Q: What does r2SCAN+rVV10 give for the TaC(100)/BeO(10-10) interface, coincidence cell 2?
A: The shortest distance across is 2.14 Å and the interface dipole is 0.0375 eV.

Task: estimate the r2SCAN+rVV10 result for the CsCl(110)/Pb2ZrTiO6(100) [perovskite (110)] interface, coincidence cell 2.
Answer: work of separation 0.548 J/m² and shortest distance across 2.77 Å

Task: estimate the r2SCAN+rVV10 with HSE06 band edges result for monolayer ZrS2 on TiS2 (remark: this method failed a lab check: a barrier's change between two contacts, against spectra).
Answer: electron barrier 0.863 eV and hole barrier 1.12 eV

Task: estimate the r2SCAN+rVV10 result for the Sc5Si3(10-11)/PtSe2(0001) interface, coincidence cell 2.
Answer: work of separation 1.62 J/m², shortest distance across 2.49 Å and contact potential -1.55 eV

Q: What does HSE06+SOC give for the junction between GaSb and InGaSb (In fraction 0.3125) on a (001) In0.3125Ga0.6875Sb substrate?
A: The electron barrier from the first layer into the second is -0.0829 eV, the hole barrier from the first layer into the second is 0.0687 eV, the calculated first layer's gap is 0.296 eV and the calculated second layer's gap is 0.282 eV.

Task: estimate the r2SCAN+rVV10 with HSE06 band edges result for LiBr(100) grown on BaWO4(001).
Answer: valence offset (film less substrate) 1.51 eV and conduction offset (film less substrate) 1.43 eV

Q: What does r2SCAN+rVV10 give for Re(0001) on MgCO3(10−14) (calcite structure)?
A: The spacing is 2.32 Å.

Task: estimate the r2SCAN+rVV10 with HSE06 band edges result for Nb(110) on Ca-ended CaZrO3(010) (orthorhombic perovskite structure).
Answer: electron barrier 1.07 eV

Q: What does r2SCAN+rVV10 give for the KF(100)/Ge(100) interface?
A: The work of separation is 0.285 J/m², the shortest distance across is 1.92 Å and the interface dipole is -2.28 eV.

Q: What does r2SCAN+rVV10 give for the Cu3Al(100)/BeO(10-10) interface (remark: this method failed a lab check: work of separation)?
A: The work of separation is 1.04 J/m².

Q: What does r2SCAN give for Bi2 C6 Ta7 in P-3m1, No. 164?
A: The calculated band gap is 0.00 eV.

Q: What does r2SCAN+rVV10 give for Fm-3m RbF(100) on F-43m CdS(110)?
A: The work of separation is 0.342 J/m², the shortest distance across is 2.26 Å and the interface dipole is -2.08 eV.

Q: What does r2SCAN+rVV10 give for the Au(100)/TlBr(110) interface, coincidence cell 3?
A: The shortest distance across is 2.77 Å and the interface dipole is 0.647 eV.

Q: What does an estimate of the branch point (r2SCAN+rVV10) give for Cd9 F14 Pb1 Te6 Tl6 in I-4m2, No. 119?
A: The height of the branch point above the valence-band top is 0.55 eV.

Task: estimate the r2SCAN+rVV10 with HSE06 band edges result for AgGaS2(110) grown on Si(110).
Answer: valence offset (film less substrate) -1.15 eV and conduction offset (film less substrate) 0.00613 eV

Task: estimate the r2SCAN+rVV10 with HSE06 band edges result for Fm-3m AgCl(100) on I4mm BaSrTi2O6(110) [perovskite (100)].
Answer: valence offset (film less substrate) 1.27 eV and conduction offset (film less substrate) 0.327 eV

Task: estimate the r2SCAN+rVV10 result for the RbSmS2(0001)/Ge2Sb2Te5(0001) interface.
Answer: work of separation 0.226 J/m², shortest distance across 3.81 Å and interface dipole -1.96 eV

Task: estimate the r2SCAN+rVV10 result for the LiBr(100)/NaInS2(10-14) interface.
Answer: work of separation 0.606 J/m², shortest distance across 2.53 Å and interface dipole 0.336 eV

Q: What does r2SCAN+rVV10 give for Pt(111) bonded to Ca-terminated CaSnO3(010) (remark: this method failed a lab check: a work of adhesion's change between two substrates)?
A: The work of separation is 1.20 J/m², the work of adhesion (at most twice the metal's surface energy) is 1.20 J/m² and the contact angle is 115 degrees.

Q: What does HSE06+SOC give for the junction between GaN and In0.0625Al0.8125Ga0.125N on a (0001) GaN substrate (remark: this method failed a lab check: barrier for holes)?
A: The hole barrier from the first layer into the second is 0.462 eV.

Q: What does r2SCAN+rVV10 give for P63/mcm Nb5N6(0001) on Fm-3m SrSe(100) (remark: this method failed a lab check: work of separation)?
A: The work of separation is 1.06 J/m².

Q: What does r2SCAN+rVV10 with HSE06 band edges give for a Nb5Se4(110)/AgInS2(110) stack (remark: this method failed a lab check: a barrier's change between two metals on one substrate)?
A: The electron barrier is 0.283 eV and the hole barrier is 1.17 eV.

Q: What does r2SCAN+rVV10 give for the SnO2(101)/MgB9N(0001) interface?
A: The work of separation is 2.90 J/m², the shortest distance across is 1.41 Å and the interface dipole is 0.970 eV.

Q: What does r2SCAN+rVV10 give for the KBr(110)/CsS(011) interface?
A: The work of separation is 0.277 J/m², the shortest distance across is 3.13 Å and the interface dipole is 0.541 eV.